DFT (r2SCAN) run on CuHg2BSe4 (I-42m), (102) surface finished: valence band maximum below the vacuum level = 5.22 eV